PBEsol gives Cu2AlGa3O8 in R-3m, No. 166 a mixing energy relative to CuAl2O4 and CuGa2O4 in the Fd-3m structure of 4.028 meV atom⁻¹, a ν (Hill average) of 0.375, a polycrystalline longitudinal elastic wave velocity v_l of 6.618 km/s, a shear sound speed (polycrystalline) of 2.957 km/s and a Debye temperature (elastic) of 459.7 K.
MACE-MPA-0 (machine-learned potential) predicts that CuAlGaO4 in Imma (remark: doubtful: the cell and its end members may not have kept one structure) has a mixing energy relative to CuAl2O4 and CuGa2O4 in the Fd-3m structure of 7.735 meV atom⁻¹.